First-principles data

TASK on r2SCAN geometries predicts that β-phase Ga2O3 (C2/m) doped on Ga sites to Ge/(Ge + Ga) = 1.67 at.% (6.3×10²⁰ Ge atoms/cm³) (r2SCAN cell dimensions of the dopant-free crystal, periodic neutral dopants on 4-coordinate sites with O ligands, local point group m, spin-orbit effects excluded) (remark: not checked against measurements; another form is close in energy, and other methods may prefer it) has a number of free electrons per dopant of 1.
rev-vdW-DF2 predicts that RhCl on Si-precovered Rh(111) (15.9 Si/nm²) (slab area 1.01 × 10⁻¹⁴ cm² per cell) has a shortest bond from adsorbate Rh to surface Si of 2.26 Å, a shortest bond from adsorbate Rh to surface Rh of 3.07 Å and a Rh-Cl bond length within the adsorbate of 2.25 Å.
r2SCAN+SOC gives MgCd (Pmma) (r2SCAN structure, axes b < a < c) a ballistic conductance per area (across the (111) plane) of 0.597 ×10¹⁵ S/m².
DFT (PBEsol) predicts that the interface between N-terminated rocksalt TaN(111) and fcc Cu(111) (sequence from the lowest layer up, 9:13 near-coincidence of surface cells, strains within 1.2%, 14° rotation between one crystal's close-packed rows and the next's) (remark: the same calculation in r2SCAN missed its lab check; an idealized interface) has a work of adhesion (between the lower TaN and the upper Cu) of 1.27 J/m².
DFT (r2SCAN) predicts that brittle cleavage along a (111) sheet of Re solutes occupying Al lattice sites in Al (Fm-3m, No. 225) (Re coverage 3.63 atoms nm⁻² or 1 per 4 primitive 1×1 cells of the plane, no net cell charge, cut through a 2.30 Å interlayer gap, Re embedded in the bulk before separation) has a Bader charge of Re of -4.10 e, a shortest Re-Al distance of 2.732 Å and an expansion normal to the sheet of -0.18 Å.
ωB97X-D3(BJ) predicts that the reactant complex of the gas-phase reaction HN(CH3)2 + Si(OCH3)(OSiH3)3 → CH3OH + Si(OSiH3)3(N(CH3)2) (singlet; second reactant: a molecular model of a methoxy group; surface modeled: silica) has a Si-N distance (bond that the reaction forms) of 3.23 Å and a Si-N Mayer bond order (bond that the reaction forms) of 0.00.
HSE06 (partly with r2SCAN force constants) + T-matrix and Boltzmann transport gives the point defect In_Al in corundum (Al2O3) (q = -2, In relaxed off-site, no electron–phonon scattering, defect density 1e20 cm⁻³, isotropic average) (remark: the same calculation in r2SCAN missed its lab check on dopants that give free carriers; the defect's scattering is probably a little low; may not be converged in the phonon mesh) a lattice thermal conductivity at 300 K (free paths limited by boundaries to 20 nm) of 9.59 W/(m K), a lattice thermal conductivity at 300 K (free paths limited by boundaries to 100 nm) of 14.1 W/(m K) and a lattice thermal conductivity at 300 K (free paths limited by boundaries to 1000 nm) of 19.8 W/(m K).
LAK on r2SCAN geometries predicts that a Ga atom (neighbours O at 1.81, 1.84, 1.86 and 1.94 Å; nearest metal Ga at 3.06 Å; 3.1 Å from the defect) at an O vacancy (charge +1; the missing O was bonded to 2 Ga and 2 Zn; nearest metals Ga at 2.0 Å, Ga at 2.1 Å, Zn at 2.5 Å, Zn at 2.7 Å and Ga at 3.1 Å) in a-GaZnO (Ga:Zn = 5:1) (remark: a learned potential made the glass; this form is never the stable one in HSE06) has a net s spin on the atom (in its PAW sphere) of 0.006 electrons, a net p spin on the atom (in its PAW sphere) of 0.003 electrons and a net d spin on the atom (in its PAW sphere) of 0.001 electrons.
one-shot HSE06 on r2SCAN+rVV10 orbitals and geometries gives an isolated slab with 6 metal-atom layers built from bulk ferroelectric Pca21 ZrO2 in the (111) orientation (polar axis [001], no adsorbates) (remark: not checked against measurements; the k-mesh can miss a band edge) an electron affinity (from the bulk band edge, polarization's positive face) of 1.66 eV and an electron affinity (from the bulk band edge, polarization's negative face) of 3.49 eV.
DFT (r2SCAN) gives a free-standing [0001] NW (diameter 0.46 nm) of Os (P63/mmc, No. 194) (5 atoms/cell) a share of the bulk's bonds lost in the ideal cut (bonds of up to 3.21 Å) of 60 % and a share of undercoordinated atoms in the ideal cut of 100 %.
rev-vdW-DF2//r2SCAN+rVV10 gives the reaction SiH3Me → SiH2Me* + H* (SiH3Me = methylsilane) on clean Si(100)-p(2×2) with buckled dimers (1.18 nm² of surface per supercell) (remark: r2SCAN+rVV10 missed its lab check on barriers; a lower path may exist) an activation barrier (from the adsorbed state) of 0.35 eV and a transition-state energy (relative to the separated reactants) of -0.20 eV.
HISS + transition-state theory with a kT/h prefactor gives host-network oxygen near the interface of a-In2O3 covered by a-HfO2 (1.6 Å into the amorphous In2O3 from interface 2, total charge +1, reaction: O-H → H on another O, sought towards the channel's middle) (remark: one path at one site in one model; the reactants have a lower arrangement; not checked against measurements) a log10 of the zero-point-corrected forward rate per second (at 125 °C) of 8.2 and a log10 of the zero-point-corrected forward rate per second (at 400 °C) of 10.3.
HISS + transition-state theory with a kT/h prefactor predicts that oxygen atom at a regular site near the amorphous SiO2/amorphous InGaZnO4 interface, structural model 2 (6.4 Å into the amorphous InGaZnO4 from interface 2, total charge +1, reaction: O-H → H on another O, sought towards the channel's middle) (remark: one path at one site in one model; may include a change elsewhere in the stack; the products have a lower arrangement; not checked against measurements) has a log10 of the zero-point-corrected reverse rate per second (at 125 °C) of 6.1 and a log10 of the zero-point-corrected reverse rate per second (at 400 °C) of 9.1.
r2SCAN+rVV10 predicts that lone tantalum adatom on suspended monolayer 1H-MoSe2 with one oxygen dopant replacing an Se atom of the upper face (adsorption site on approach from below) (remark: this method missed its lab check; the atom pulls one of the sheet's from its place) has a height above the sheet's mid-plane of -1.98 Å.
hybrid DFT (HSE06) predicts that the point defect Zn_Si in zircon-type HfSiO4 (chemical potentials referenced to the elemental phases) (remark: not checked against measurements) has a formation energy with Fermi level in mid gap of 5.99 eV, a most stable charge with Fermi level in mid gap of -2 e, a formation energy with Fermi level at valence band top (charge -1) of 11.57 eV and a formation energy with Fermi level at valence band top (charge -2) of 13.20 eV.
ωB97X-D3(BJ) predicts that gaseous IrF(CO)3⁻ (doublet, anion of: tricarbonylfluoroiridium) has a Ir-F distance of 2.020 Å, a shortest Ir-C distance (center to ligand) of 1.824 Å, a longest Ir-C distance (center to ligand) of 1.921 Å, a smallest C-Ir-C angle of 92 degrees, a largest C-Ir-C angle of 176 degrees and a smallest C-Ir-F angle of 88 degrees.
r2SCAN+rVV10 gives the etch step HF(g) → F (on 1 Ti) + H (on 1 O) (HF splitting its H-F bond, starting over Ti and O) on bare anatase TiO2(001) surface (periodic surface cell, 1.28 nm² in area) a zero-point correction to the reaction energy (from the separated reactants to the product) of 0.11 eV.
r2SCAN with a full core hole predicts that an O atom (neighbours Ga at 1.85 Å (which has 4 O), Ga at 1.89 Å (4 O), Zn at 1.93 Å (4 O); 3.27 Å from the defect) at an O vacancy (charge +2; the missing O was bonded to 2 In and 1 Zn; nearest metals In at 2.2 Å, Ga at 2.4 Å, Zn at 2.7 Å, Ga at 3.0 Å and In at 3.0 Å) in amorphous InGaZnO4 (1 eV broadening, energy scale calibrated to ZnO's measured peak) (remark: such values missed their lab check; a learned potential made the glass) has an onset of the O K-edge absorption (where the cross-section reaches 0.25 Mb) of 532.91 eV, a centroid of the O K-edge absorption (over 528 to 548 eV) of 538.62 eV and a peak energy of the O K-edge absorption (the only peak) of 535.4 eV.
B2GP-PLYP-D3(BJ)//ωB97X-D3(BJ) gives the gas-phase dissociative electron attachment e⁻ + Al(EtCp)Me → AlMe + EtCp⁻ (remark: not checked against measurements) a thermochemical threshold energy at 0 K of 0.25 eV.
hybrid DFT (HSE06) gives a single Si vacancy in the near-interface region of Si4O5N2 on (001)-oriented Si (depth 5.0 Å in Si (interface 2), site coordinated by 4 Si) (remark: one site in one model) a net spin moment (charge state 0) of 0.00 μB and a shortest distance across the vacancy, Si-Si (charge state 0) of 2.60 Å.
DFT (r2SCAN) gives the point defect Ag_Si in alpha-quartz SiO2 (P3221, No. 154) a distance from the Ag atom to its nearest neighbour, O (charge -2) of 2.01 Å, a displacement of the Ag atom from the lattice site (charge -2) of 0.73 Å, a distance from the Ag atom to its nearest neighbour, O (charge -3) of 2.09 Å and a displacement of the Ag atom from the lattice site (charge -3) of 0.89 Å.
rev-vdW-DF2 gives adsorbed cyclo-SiSiSi on the (0001) surface of ruthenium (remark: an adsorbate's atoms are at most weakly bonded to each other) a shortest bond from adsorbate Si to surface Ru of 2.43 Å and a Si-Si bond length within the adsorbate of 2.67 Å.
ωB97X-D3(BJ) predicts that gaseous MoCl2(OEt) (name: dichloro(ethoxo)molybdenum) has a Mo-Cl distance (center to ligand) of 2.271 Å, a Mo-O distance of 1.841 Å, a Cl-Mo-Cl angle of 123 degrees and a Cl-Mo-O angle of 118 degrees.
r2SCAN ΔSCF predicts that an In atom (neighbours O at 2.10, 2.12, 2.16, 2.26 and 2.31 Å; nearest metal Ga at 3.10 Å; 2.56 Å from the defect) at interstitial H (charge +1; as a hydroxyl; nearest metals Ga at 2.4 Å, In at 2.6 Å, In at 2.7 Å, In at 2.8 Å and In at 3.1 Å) in amorphous In-Ga-Zn oxide (In:Ga:Zn = 2:1:3) (remark: not checked against measurements; a learned potential made the glass; without the cell's charged background, about 0.2 eV higher per unit of positive charge) has a core-level In 3d binding-energy shift (relative to its element's mean in the defect-free film) of 0.55 eV.